First-principles data

Task: estimate the transition-state theory on ωB97M-V//r2SCAN+rVV10 result for the reaction C4H12NOSi* + H2O → C4H13NOSi + OH* at a full inhibitor layer of bis(dimethylamino)dimethylsilane (bound by SiMe2(NMe2)2 + H* → SiC4H12N* + C2H7N; 3.1 per nm²) on amorphous Ta2O5 with 4.7 OH per nm² (1.27 nm² cell, gas at 10 Pa) (remark: r2SCAN+rVV10 missed its lab check on layers' densities and losses; one patch of a glass that a learned potential made; the slab has a lower form).
Answer: Arrhenius activation energy for product desorption into the gas phase at 250 °C 0.58 eV and log10 k_des (k_des in s⁻¹) for the gaseous product at 250 °C 12.5